Simulation summary

La2Nb2O7 [Fd-3m], u: 2.7, j: 0.48, double counting: following, bands: r2scan, kelvin: 600
functional: r2SCAN+DMFT at 600 K with U = 2.7 eV and J = 0.48 eV, paramagnetic
E_g (DMFT, paramagnetic): 0.0 eV
largest long-lived local moment along one axis in paramagnetic DMFT: 0.86 Bohr magnetons
largest unscreened (instantaneous) local moment along one axis within DMFT: 1.47 Bohr magnetons

HfRh2Sn2 [Pmmn]
functional: r2SCAN+DMFT at 600 K with a fixed double counting, paramagnetic
E_g (DMFT, paramagnetic): 0.0 eV
DFT+DMFT mass enhancement factor: 1.08
electronic specific heat coefficient γ per formula unit from dynamical mean-field theory: 5.0 mJ/(mol K²)
largest unscreened (instantaneous) local moment along one axis within DMFT: 1.16 Bohr magnetons
largest long-lived local moment along one axis in paramagnetic DMFT: 0.09 Bohr magnetons

Fe3Co4In [Im-3m], double counting: fixed, bands: pbesol, kelvin: 600
functional: PBEsol+DMFT at 600 K with a fixed double counting, paramagnetic
E_g (DMFT, paramagnetic): 0.0 eV
largest long-lived local moment along one axis in paramagnetic DMFT: 2.56 Bohr magnetons
largest unscreened (instantaneous) local moment along one axis within DMFT: 2.77 Bohr magnetons

TiCrMnC [P4/nmm], double counting: fixed, bands: r2scan, kelvin: 600
functional: r2SCAN+DMFT at 600 K with a fixed double counting, paramagnetic
E_g (DMFT, paramagnetic): 0.0 eV
largest long-lived local moment along one axis in paramagnetic DMFT: 0.85 Bohr magnetons
largest unscreened (instantaneous) local moment along one axis within DMFT: 2.20 Bohr magnetons

Zr3NbC4 [R-3m]
functional: r2SCAN+DMFT at 600 K with a fixed double counting, paramagnetic
E_g (DMFT, paramagnetic): 0.0 eV
DFT+DMFT mass enhancement factor: 1.02
largest unscreened (instantaneous) local moment along one axis within DMFT: 1.64 Bohr magnetons
largest long-lived local moment along one axis in paramagnetic DMFT: 0.08 Bohr magnetons

Ti3Si [P4_2/n], double counting: fixed, bands: pbesol, kelvin: 600
functional: PBEsol+DMFT at 600 K with a fixed double counting, paramagnetic
E_g (DMFT, paramagnetic): 0.0 eV
DFT+DMFT mass enhancement factor: 1.22
electronic specific heat coefficient γ per formula unit from dynamical mean-field theory: 12.8 mJ/(mol K²)
largest long-lived local moment along one axis in paramagnetic DMFT: 0.23 Bohr magnetons
largest unscreened (instantaneous) local moment along one axis within DMFT: 1.67 Bohr magnetons

Li3CrTi4N8 [C2/m], double counting: following, bands: pbesol, kelvin: 600
functional: PBEsol+DMFT at 600 K, paramagnetic
E_g (DMFT, paramagnetic): 0.0 eV

FeBe2 [Fd-3m], double counting: fixed, bands: r2scan, kelvin: 600
functional: r2SCAN+DMFT at 600 K with a fixed double counting, paramagnetic
E_g (DMFT, paramagnetic): 0.0 eV
largest long-lived local moment along one axis in paramagnetic DMFT: 0.90 Bohr magnetons
largest unscreened (instantaneous) local moment along one axis within DMFT: 1.87 Bohr magnetons
measured: FeBe2 (P63/mmc): band gap = 0 eV (a metal, no gap)

Lu2Co15Ru2 [R-3m], u: 6.1, double counting: fixed, kelvin: 600
functional: PBEsol+DMFT at 600 K with U = 6.1 eV and a fixed double counting, paramagnetic
E_g (DMFT, paramagnetic): 0.0 eV
DFT+DMFT mass enhancement factor: 1.90
electronic specific heat coefficient γ per formula unit from dynamical mean-field theory: 224.2 mJ/(mol K²)
largest long-lived local moment along one axis in paramagnetic DMFT: 0.70 Bohr magnetons
largest unscreened (instantaneous) local moment along one axis within DMFT: 1.59 Bohr magnetons

Ba7Mo4Tc4O24 [P-43m], double counting: fixed, bands: r2scan, kelvin: 600
functional: r2SCAN+DMFT at 600 K with a fixed double counting, paramagnetic
E_g (DMFT, paramagnetic): 0.0 eV
largest long-lived local moment along one axis in paramagnetic DMFT: 1.23 Bohr magnetons
largest unscreened (instantaneous) local moment along one axis within DMFT: 2.00 Bohr magnetons

TlCu3Ti2Se5 [Cmcm], double counting: fixed, bands: pbesol, kelvin: 600
functional: PBEsol+DMFT at 600 K with a fixed double counting, paramagnetic
E_g (DMFT, paramagnetic): 0.0 eV
DFT+DMFT mass enhancement factor: 2.31
electronic specific heat coefficient γ per formula unit from dynamical mean-field theory: 69.9 mJ/(mol K²)
largest long-lived local moment along one axis in paramagnetic DMFT: 0.95 Bohr magnetons
largest unscreened (instantaneous) local moment along one axis within DMFT: 1.66 Bohr magnetons

Hf2Ti3C4 [C2/m]
functional: r2SCAN+DMFT at 600 K with a fixed double counting, paramagnetic
E_g (DMFT, paramagnetic): 0.0 eV
DFT+DMFT mass enhancement factor: 1.06
electronic specific heat coefficient γ per formula unit from dynamical mean-field theory: 5.6 mJ/(mol K²)
largest unscreened (instantaneous) local moment along one axis within DMFT: 1.50 Bohr magnetons
largest long-lived local moment along one axis in paramagnetic DMFT: 0.08 Bohr magnetons

V3Co2NiSi3 [Amm2], double counting: fixed, bands: pbesol, kelvin: 600
functional: PBEsol+DMFT at 600 K with a fixed double counting, paramagnetic
E_g (DMFT, paramagnetic): 0.0 eV
DFT+DMFT mass enhancement factor: 1.69
electronic specific heat coefficient γ per formula unit from dynamical mean-field theory: 39.5 mJ/(mol K²)
largest long-lived local moment along one axis in paramagnetic DMFT: 0.71 Bohr magnetons
largest unscreened (instantaneous) local moment along one axis within DMFT: 2.01 Bohr magnetons

Ru2VSi [Fm-3m], double counting: fixed, bands: pbesol, kelvin: 600
functional: PBEsol+DMFT at 600 K with a fixed double counting, paramagnetic
E_g (DMFT, paramagnetic): 0.0 eV
DFT+DMFT mass enhancement factor: 1.73
electronic specific heat coefficient γ per formula unit from dynamical mean-field theory: 15.2 mJ/(mol K²)
largest long-lived local moment along one axis in paramagnetic DMFT: 0.74 Bohr magnetons
largest unscreened (instantaneous) local moment along one axis within DMFT: 1.92 Bohr magnetons

V3Cr2GaSn2 [I4/m], double counting: fixed, bands: pbesol, kelvin: 600
functional: PBEsol+DMFT at 600 K with a fixed double counting, paramagnetic
E_g (DMFT, paramagnetic): 0.0 eV
largest long-lived local moment along one axis in paramagnetic DMFT: 2.76 Bohr magnetons
largest unscreened (instantaneous) local moment along one axis within DMFT: 3.30 Bohr magnetons

LaNi2P4 [I4/mmm]
functional: PBEsol+DMFT at 600 K with a fixed double counting, paramagnetic
E_g (DMFT, paramagnetic): 0.0 eV
DFT+DMFT mass enhancement factor: 1.13
electronic specific heat coefficient γ per formula unit from dynamical mean-field theory: 4.4 mJ/(mol K²)
largest unscreened (instantaneous) local moment along one axis within DMFT: 0.97 Bohr magnetons
largest long-lived local moment along one axis in paramagnetic DMFT: 0.05 Bohr magnetons

FeCoAl2 [P4/mmm], j: 0.7, double counting: fixed, bands: r2scan, kelvin: 600
functional: r2SCAN+DMFT at 600 K with J = 0.7 eV and a fixed double counting, paramagnetic
E_g (DMFT, paramagnetic): 0.0 eV
largest long-lived local moment along one axis in paramagnetic DMFT: 0.87 Bohr magnetons
largest unscreened (instantaneous) local moment along one axis within DMFT: 1.75 Bohr magnetons

Na3PbTi2(CN2)6 [R3], double counting: fixed, bands: r2scan, kelvin: 600
functional: r2SCAN+DMFT at 600 K with a fixed double counting, paramagnetic
E_g (DMFT, paramagnetic): 0.0 eV
largest long-lived local moment along one axis in paramagnetic DMFT: 0.49 Bohr magnetons
largest unscreened (instantaneous) local moment along one axis within DMFT: 1.35 Bohr magnetons

ThVC2 [P6_3/mmc], double counting: fixed, bands: r2scan, kelvin: 600
functional: r2SCAN+DMFT at 600 K with a fixed double counting, paramagnetic
E_g (DMFT, paramagnetic): 0.0 eV
DFT+DMFT mass enhancement factor: 1.12
electronic specific heat coefficient γ per formula unit from dynamical mean-field theory: 5.7 mJ/(mol K²)
largest long-lived local moment along one axis in paramagnetic DMFT: 0.15 Bohr magnetons
largest unscreened (instantaneous) local moment along one axis within DMFT: 1.69 Bohr magnetons

Ni2Pd2Au [P-3]
functional: PBEsol+DMFT at 600 K with a fixed double counting, paramagnetic
E_g (DMFT, paramagnetic): 0.0 eV
DFT+DMFT mass enhancement factor: 1.90
electronic specific heat coefficient γ per formula unit from dynamical mean-field theory: 51.6 mJ/(mol K²)
largest unscreened (instantaneous) local moment along one axis within DMFT: 1.06 Bohr magnetons
largest long-lived local moment along one axis in paramagnetic DMFT: 0.40 Bohr magnetons

Ti4Mn2N [Fd-3m], double counting: fixed, bands: pbesol, kelvin: 600
functional: PBEsol+DMFT at 600 K with a fixed double counting, paramagnetic
E_g (DMFT, paramagnetic): 0.0 eV
DFT+DMFT mass enhancement factor: 1.40
electronic specific heat coefficient γ per formula unit from dynamical mean-field theory: 26.8 mJ/(mol K²)
largest long-lived local moment along one axis in paramagnetic DMFT: 0.70 Bohr magnetons
largest unscreened (instantaneous) local moment along one axis within DMFT: 2.22 Bohr magnetons

YCrRu [Imma], double counting: fixed, bands: r2scan, kelvin: 600
functional: r2SCAN+DMFT at 600 K with a fixed double counting, paramagnetic
E_g (DMFT, paramagnetic): 0.0 eV
largest long-lived local moment along one axis in paramagnetic DMFT: 1.70 Bohr magnetons
largest unscreened (instantaneous) local moment along one axis within DMFT: 2.70 Bohr magnetons

NbMnAs [Pnma], double counting: fixed, bands: pbesol, kelvin: 600
functional: PBEsol+DMFT at 600 K with a fixed double counting, paramagnetic
E_g (DMFT, paramagnetic): 0.0 eV
DMFT persistent local moment: 2.12 Bohr magnetons
DMFT local moment μ_loc (instantaneous): 2.73 Bohr magnetons

NbMnSi [P-62m], double counting: fixed, bands: pbesol, kelvin: 600
functional: PBEsol+DMFT at 600 K with a fixed double counting, paramagnetic
E_g (DMFT, paramagnetic): 0.0 eV
DFT+DMFT mass enhancement factor: 3.18
electronic specific heat coefficient γ per formula unit from dynamical mean-field theory: 26.6 mJ/(mol K²)
largest long-lived local moment along one axis in paramagnetic DMFT: 1.59 Bohr magnetons
largest unscreened (instantaneous) local moment along one axis within DMFT: 2.47 Bohr magnetons